Computed values

Within r²SCAN, monoclinic K₃SmP₂O₈ in P2₁/m (remark: has imaginary modes; without LO-TO splitting) is found to have a highest Γ-point phonon frequency of 1103 cm-1.